(150) CuGeSi<sub>3</sub>Zr<sub>2</sub> surface [Cmcm, No. 63]
functional: r2SCAN
work function: 4.54 eV